Simulation summary

MACE-MPA-0 (machine-learned potential) run on Al1 Ba1 H1 Sn1 [P3m1, no. 156], neutral tin vacancy defect (v_Sn), 36-atom host supercell, chemical potentials taken from the elemental phases finished: formation energy = 2.3 eV
r2SCAN run on Ag3 S1 Se3 V1 [R3m, no. 160], chlorine replacing sulfur (Cl_S), 1 of 4 replaced finished: lattice constant a = 8.567 Å, lattice constant c = 10.96 Å, mean distance from the doped site to its 4 nearest neighbours = 2.701 Å, change in volume per atom = 2.146 %